First-principles data

DFT-LDA run on AgZrSiAs [P4/nmm] finished: N(E) within ~0.2 eV of E_F = 0.222 states/eV per atom
rev-vdW-DF2 run on Sn3NiTe4 [R3m] finished: N(E) within ~0.2 eV of E_F = 0.563 states/eV per atom
DFT-LDA run on PbHgAuSb2 [Cm] finished: N(E) within ~0.2 eV of E_F = 0.386 states/eV per atom
GGA-PBE run on CoFeMn2 [Pmm2], uniaxial strain ε = -2% along [001] (remark: doubtful) finished: N(E) within ~0.2 eV of E_F = 1.171 states/eV per atom, Fermi velocity averaged over the Fermi surface = 2.693 10⁵ m/s, strain energy = 5.604 meV per atom, stress along the uniaxial loading direction (positive for tension) = -8.866 GPa
PW91 run on NbTaPdS6, 2D sheet finished: N(E) within ~0.2 eV of E_F = 0.155 states/eV per atom
revPBE run on Fe2Ni [P-3m1] finished: N(E) within ~0.2 eV of E_F = 1.194 states/eV per atom, Fermi velocity averaged over the Fermi surface = 2.717 10⁵ m/s, near-E_F spin polarization = -53.26 %, maximum local spin moment = 2.487 Bohr magnetons
rSCAN run on Pt2NiCd [C2/m] finished: N(E) within ~0.2 eV of E_F = 0.951 states/eV per atom, Fermi velocity averaged over the Fermi surface = 3.417 10⁵ m/s
r²SCAN run on MoTaSe3Te, 2D sheet, +1% in-plane biaxial strain finished: N(E) within ~0.2 eV of E_F = 0.456 states/eV per atom, strain energy = 2.523 meV per atom, mean in-plane 2D stress (positive = tensile) = 1.226 N/m
WC run on Cr3Fe3Ga2C2 [P-4m2] finished: N(E) within ~0.2 eV of E_F = 0.850 states/eV per atom, near-E_F spin polarization = -16.06 %, maximum local spin moment = 1.332 Bohr magnetons
GGA-PBEsol run on Mo2TaCN2 [Cm], +1.6% isotropic strain within the (100) plane finished: N(E) within ~0.2 eV of E_F = 0.298 states/eV per atom, strain energy = 11.66 meV per atom, mean in-plane stress (negative in compression) = 11.18 GPa
MS2 run on SnAl2BaO6 [P4/mmm] finished: N(E) within ~0.2 eV of E_F = 0.149 states/eV per atom
LDA (VWN) run on NiCuRu2 [Pmmm] finished: N(E) within ~0.2 eV of E_F = 1.160 states/eV per atom, Fermi velocity averaged over the Fermi surface = 3.350 10⁵ m/s
DFT-LDA run on SiTa [I-4m2] finished: N(E) within ~0.2 eV of E_F = 0.500 states/eV per atom, Fermi velocity averaged over the Fermi surface = 6.410 10⁵ m/s
GFN1-xTB (tight binding) run on WNbS4 [P-6m2], +1.6% (0001) biaxial strain, out-of-plane dimension fixed finished: N(E) within ~0.2 eV of E_F = 0.774 states/eV per atom, strain energy = 5.413 meV per atom, mean in-plane stress (negative in compression) = 2.935 GPa
r2SCAN+D3(BJ) run on AuCdSn2 [P-6m2] finished: N(E) within ~0.2 eV of E_F = 0.450 states/eV per atom
WC run on NiAs-type PtSb [P63/mmc], started as P63/mmc finished: N(E) within ~0.2 eV of E_F = 0.463 states/eV per atom, Fermi velocity averaged over the Fermi surface = 7.903 10⁵ m/s